Calculated properties

perovskite KNbO3, (001) film at -3% biaxial strain, space group P4mm by r2SCAN+rVV10 (remark: not checked against measurements) -> avg. bond distance for K 2.798 angstrom, minimum bond length around K 2.739 angstrom, effective CN of K atoms 11.4, maximum displacement d_max of K from its ideal site 0.17 angstrom, avg. bond distance for Nb 1.935 angstrom, minimum bond length around Nb 1.833 angstrom